Simulation summary

Task: estimate the r²SCAN+rVV10 with HSE06 band edges result for ScNiBi (110) on a silicon (110) substrate.
Answer: valence band offset of ScNiBi with respect to Si 0.594 eV and conduction band offset of ScNiBi with respect to Si -0.318 eV

Task: estimate the r²SCAN+rVV10 result for titanium (0001) deposited on monoclinic bismuth vanadate (110).
Answer: smallest cross-interface atomic separation 1.86 angstrom and interface dipole potential 0.991 eV